Computed values

ordered AgTe0.5S1.5(010) (Cmc21, orthorhombic), S-terminated, with Te and Ag2S2 beneath; r²SCAN+rVV10; outer atoms move out from slab middle (S): -0.10 Å
KScO2 (R-3m), F on O's site; r²SCAN with HSE06 band edges (remark: further charges may be stable); zero phonon line (hole capture at charge 0): 4.95 eV; relaxation energy (hole capture at charge 0): 0.81 eV; mean phonon energy (hole capture at charge 0): 63 meV; lower bound on the Huang Rhys factor (hole capture at charge 0): 12.9; classical barrier to nonradiative capture (hole capture at charge 0): 5.27 eV; emission peak if radiative (hole capture at charge 0): 4.14 eV
hafnium trisulfide(130) (Cmcm, orthorhombic), S-terminated, with S and HfS beneath, from the bulk band edges; r²SCAN+rVV10; ionization potential: 5.9 eV
Ni3Sn4 (C2/m, monoclinic), dilute Te impurity; DFT (r2SCAN) (remark: it replaces Sn); heat of solution at saturation: 0.72 eV; change of volume: 2.7 Å³ per solute atom
Ba3CF7O3Sc (Cmcm, orthorhombic), O monovacancy (VO), Wyckoff position 8g (0.1, 0.59, 0.25); r²SCAN with HSE06 band edges (remark: further charges may be stable); unpaired electrons (charge +2): 0.00; unpaired electrons (charge +1): 1; unpaired electrons (charge 0): 0.00; unpaired electrons (charge -1): 1; unpaired electrons (charge -2): 0.00
BaHf2O5(100) (C2/m, monoclinic), O-terminated, with HfO beneath, from the bulk band edges; DFT (r2SCAN); ionization potential: 5.5 eV
CaO5Ti2(010) (Pbam, orthorhombic), terminated by a half-occupied layer of Ti2O2, with O beneath; DFT (r2SCAN); surface energy: 1.4 J/m²
NbTiAlC (P63/mmc, hexagonal), chemically disordered alloy; DFT (r2SCAN); mixing energy: -16.8 meV/atom; interaction parameter: -0.134 eV per shared site; density: 5.26 g/cm³; volume above Vegard's law: -0.2 %
diamond-cubic silicon, interstitial B (B_i) diffusion, +1 charge state; DFT (r2SCAN); migration barrier (in all three dimensions): 0.74 eV
monoclinic HfO2 (P21/c), N on O's site next to Ta on Hf's site; PBE0 (remark: the host may rearrange around N_O–Ta_Hf(+5)); transition level above valence band (+5/+3): 1.28 eV
ordered Mg0.5Hg0.5S (P3m1, trigonal), S antisite on the Hg site (SHg); r²SCAN with HSE06 band edges (remark: further charges may be stable); transition level above valence band (+2/+1): 0.60 eV; transition level below conduction band (+2/+1): 1.13 eV; transition level above valence band (+1/0): 0.92 eV; transition level below conduction band (+1/0): 0.81 eV; transition level above valence band (0/-2): 1.44 eV; transition level below conduction band (0/-2): 0.29 eV
thorium titanate(31-1) (C2/c, monoclinic), terminated by 2 O, with O beneath; DFT (r2SCAN); filled surface states above valence top: 0.13 eV; tensile surface stress averaged over directions: 2.1 N/m
GaO3V(10-10) (P63/mmc, hexagonal), GaO2-terminated, with V2O2 beneath; r²SCAN+U; moment within spheres of topmost atoms (V): 1.59 μB
YVO4 (I41/amd), Mg on Y's site, in the growth that favours it most; r²SCAN with HSE06 band edges; formation energy with Fermi level at valence band top (charge +1): 1.70 eV; formation energy with Fermi level at valence band top (charge 0): 2.72 eV; formation energy with Fermi level at valence band top (charge -1): 3.75 eV
zinc-blende SiGe (F-43m), Sb on Si's site next to a vacancy of Si, an ordered alloy; hybrid DFT (HSE06) (remark: Sb_Si–v_Si(-1) can rearrange into a lower defect; Sb_Si–v_Si can rearrange into a lower defect); binding energy (positive if they attract) (Fermi level at mid-gap): 0.53 eV
ordered In0.875Al0.125As (F-43m, cubic), substitutional Sn on the In site (SnIn), at (0, 0, 0), Wyckoff 4a; r²SCAN+rVV10 with HSE06 band edges; transition level above valence band (+1/0): 0.69 eV; transition level below conduction band (+1/0): 0.00 eV